First-principles data

Compound  Symmetry  System  Theory  Result
TiVTc4  P4/mmm, no. 123  spin-orbit: if heavy  DFT (r2SCAN)  logarithmic average phonon frequency ω_log in r2SCAN, including any spin-orbit correction 21.9 meV; London magnetic penetration depth of the defect-free crystal (r2SCAN plus any SOC correction) 47 nm; clean-limit coherence length (r2SCAN, with any SOC correction) 220 nm; relative spread of the superconducting gap over the Fermi surface (r2SCAN, with any SOC correction) 43 %; electron–phonon coupling constant times mean square phonon energy (r2SCAN, including any spin–orbit correction) 287 meV²
ScCuGe  P-62m, no. 189  spin-orbit: if heavy  DFT (r2SCAN)  logarithmic average phonon frequency ω_log in r2SCAN, including any spin-orbit correction 19.7 meV; λ × mean-squared phonon energy 61 meV²
TiNb2Cu  P4/nmm, no. 129  spin-orbit: if heavy  DFT (r2SCAN)  logarithmic average phonon frequency ω_log in r2SCAN, including any spin-orbit correction 14.2 meV; London magnetic penetration depth of the defect-free crystal (r2SCAN plus any SOC correction) 56 nm; clean-limit coherence length (r2SCAN, with any SOC correction) 13 nm; relative spread of the superconducting gap over the Fermi surface (r2SCAN, with any SOC correction) 42 %; electron–phonon coupling constant times mean square phonon energy (r2SCAN, including any spin–orbit correction) 394 meV²
Cs7Ag3  P-3m1, no. 164  spin-orbit: if heavy  DFT (r2SCAN)  logarithmic average phonon frequency ω_log in r2SCAN, including any spin-orbit correction 3.1 meV; electron–phonon coupling constant times mean square phonon energy (r2SCAN, including any spin–orbit correction) 4 meV²
Mo7Tc  Im-3m, no. 229  spin-orbit: if heavy  DFT (r2SCAN)  logarithmic average phonon frequency ω_log in r2SCAN, including any spin-orbit correction 21.4 meV; London magnetic penetration depth of the defect-free crystal (r2SCAN plus any SOC correction) 39 nm; clean-limit coherence length (r2SCAN, with any SOC correction) 41 nm; relative spread of the superconducting gap over the Fermi surface (r2SCAN, with any SOC correction) 46 %; electron–phonon coupling constant times mean square phonon energy (r2SCAN, including any spin–orbit correction) 414 meV²
ScTc2  Fd-3m  spin-orbit: if heavy  DFT (r2SCAN)  logarithmic average phonon frequency ω_log in r2SCAN, including any spin-orbit correction 14.1 meV; intrinsic London penetration depth 51 nm; clean-limit coherence length (r2SCAN, with any SOC correction) 20 nm; relative spread of the superconducting gap over the Fermi surface (r2SCAN, with any SOC correction) 49 %; electron–phonon coupling constant times mean square phonon energy (r2SCAN, including any spin–orbit correction) 340 meV²
ordered CaIn0.5Ga0.5  Fm-3m, no. 225  spin-orbit: if heavy  DFT (r2SCAN)  logarithmic average phonon frequency ω_log in r2SCAN, including any spin-orbit correction 6.0 meV; London magnetic penetration depth of the defect-free crystal (r2SCAN plus any SOC correction) 41 nm; clean-limit coherence length (r2SCAN, with any SOC correction) 388 nm; relative spread of the superconducting gap over the Fermi surface (r2SCAN, with any SOC correction) 43 %; electron–phonon coupling constant times mean square phonon energy (r2SCAN, including any spin–orbit correction) 71 meV²; thermodynamic critical field μ₀H_c(T = 0 K) 16 mT
Pd12P2H5  Pmm2, no. 25  spin-orbit: if heavy  DFT (r2SCAN)  logarithmic average phonon frequency ω_log in r2SCAN, including any spin-orbit correction 25.2 meV; London magnetic penetration depth of the defect-free crystal (r2SCAN plus any SOC correction) 54 nm; clean-limit coherence length (r2SCAN, with any SOC correction) 127 nm; relative spread of the superconducting gap over the Fermi surface (r2SCAN, with any SOC correction) 125 %; electron–phonon coupling constant times mean square phonon energy (r2SCAN, including any spin–orbit correction) 888 meV²